Calculated properties

## a 6-atom W cluster on hydroxylated monoclinic HfO2(-111), with 2.3 terminal OH and 2.3 bridging OH per nm²
r2SCAN+rVV10 results
remark: a lower structure may have been missed; this method missed its lab check; reactions weren't searched for, so a lower one may exist
energy of the surface-bond-breaking configuration relative to the lowest-energy intact configuration: -1.48 eV